A (101) thin film of In₃Sr₂Ba (thickness ≈ 8 Å, indexed as {310} in the underlying cubic cell, Al substituted for the outermost In) was studied in HSE12s, where its DOS within ~0.2 eV of EF equals 0.534 states/eV per atom.

Within LDA, the (11-20) facet of SnSc₂N (P6₃/mmc) (8.2 Å thick) is found to have a DOS within ~0.2 eV of EF of 0.615 states/eV per atom.

Bi₂Rh₂Sr (P2₁/m) was studied in TM, where its DOS within ~0.2 eV of EF equals 0.630 states/eV per atom.

The (100) facet of Ru₆Mo (C2/m) (8.4 Å thick) was studied in HSE06, where its DOS within ~0.2 eV of EF equals 0.717 states/eV per atom.

A (101) thin film of ZnAg₄Ca₅ (thickness ≈ 7 Å, indexed as {510} in the underlying cubic cell, Au substituted for the outermost Ag) was studied in HISS+SOC, where its DOS within ~0.2 eV of EF equals 0.444 states/eV per atom.

A sheet of VSnS4 (C2/m) (2 layers) was studied in rVV10, where its DOS within ~0.2 eV of EF equals 0.384 states/eV per atom, its degree of spin polarisation around EF equals 68.49 % and its largest local spin magnetic moment μ_spin equals 0.730 μB.

Within BLYP, the (101) surface of CoGe2 (I4/mcm) (7.5 Å film) is found to have a DOS within ~0.2 eV of EF of 0.576 states/eV per atom.

Within vdW-DF3-opt1, the (100) facet of Rh₂BaGeP (I4mm) (4.0 Å thick) (remark: doubtful) is found to have a DOS within ~0.2 eV of EF of 0.638 states/eV per atom.